crystal	symmetry	system	theory	remark	result
Zr5N6	C2/m, No. 12	(131) facet	r²SCAN	-	electron work function 2.6 eV
Hf5Ge4	Pnma, No. 62	(010) facet	r²SCAN	-	surface energy γ 1.6 J/m^2
NdCsS2	P63/mmc, No. 194	-	r2SCAN+rVV10	-	enthalpy of formation -2.1 eV/atom
ZrNb2C3	Immm	(010) surface	the study of adsorption in HSE06+D4 (starting from r2SCAN's structures)	-	ΔE_H* (HSE06+D4) 0.03 eV
InAu4Pd4	I4/mmm, No. 139	-	r²SCAN	-	enthalpy of formation -0.3 eV/atom
Ti4MgN5	Immm, No. 71	(010) facet	r²SCAN	on (010), next to N and Ti	H2 dissociation barrier relative to the adsorbed molecule at the r2SCAN level 0.65 eV; dissociative adsorption barrier of gas-phase H2 (r2SCAN) 0.572 eV; r2SCAN final-state (FS) energy of H2 split into neighbouring adsorbates 0.34 eV; r2SCAN transition-state energy for H2 dissociation 0.57 eV
CrZr3P8O28	P1, No. 1	-	r²SCAN	-	volume 14 A^3/atom
RhNi2Hf	P4/mmm, No. 123	-	PBEsol	-	density ρ 12.48 g/cm3; formation energy with respect to competing phases -4 meV/atom; D(E_F) 1.04 per eV per atom
LiMgAg3	P21/m	-	r²SCAN	-	elastic shear modulus 24 GPa; Young's modulus (Y) 64 GPa
Hg3MgS4	I-42m, No. 121	-	r²SCAN	-	enthalpy of formation -0.6 eV/atom
Zn2Pt2Ca3P4	P-3m1, No. 164	-	r²SCAN	-	elastic shear modulus 44 GPa; Young's modulus (Y) 113 GPa
CoMoC2O4N2H8	P21/c, No. 14	-	HSE06	-	theoretical min. direct gap 3.83 eV
NbTaO5	Pnma, No. 62	-	HSE06	-	theoretical min. direct gap 3.94 eV
InHg2AgTe4	I-42m, No. 121	neutral silver vacancy defect (Vac_Ag), silver chemical potential at its upper limit	r2SCAN+rVV10	-	formation energy E_f 0.4 eV
FeAg18N6Se5O18	P3, No. 143	-	r²SCAN	the magnetic order is undecided	largest site-resolved magnetic moment 1.40 Bohr magnetons; saturation magnetic polarisation J_s 0.03 T; magnetic energy difference ΔE = E_other − E_FM (lowest-energy other order) 0.0 meV per magnetic atom
Ca5Al5Bi	P-6m2	-	HSE06 with spin-orbit coupling	-	spin–orbit lowering of the HSE06 gap E_g 0.00 eV
K3AsSe3	P213, No. 198	(111) facet	r²SCAN	-	surface energy γ 0.3 J/m^2
SnPtLa3	Pnma, No. 62	(103) facet	r2SCAN+rVV10	-	electron work function 2.7 eV
SnCrS3	R-3, No. 148	-	r2SCAN+rVV10	-	elastic shear modulus 18 GPa; Young's modulus (Y) 45 GPa
Th3TlC	Pm-3m	(110) surface	r2SCAN+rVV10	-	electron work function 2.8 eV
InPd2Ce	P63/mmc, No. 194	(11-20) facet	RPBE	on (11−20), next to Ce, In and Pd	final-state energy E_FS for N2 dissociation (adjacent fragments, RPBE) -0.49 eV
PtSr8Si2O14	C2, No. 5	-	r²SCAN	-	density ρ 5.35 g/cm3; formation energy with respect to competing phases 3 meV/atom; cohesive energy E_c 5.70 eV/atom
SrPbO2	C2/c	-	HSE06	-	theoretical min. direct gap 2.24 eV; theoretical fundamental gap including spin–orbit effects 2.17 eV
Ba3Hf2O7	I4/mmm	-	r²SCAN	-	crystal elongation from the Wulff construction 1; flatness of the Wulff construction 1.79; proportion of the equilibrium particle surface occupied by the dominant facet type 47 %; area-weighted mean surface energy from the Wulff construction 0.89 J/m^2; E_form (5 nm NP) -3.397 eV/atom; Wulff shape sphericity Ψ 0.847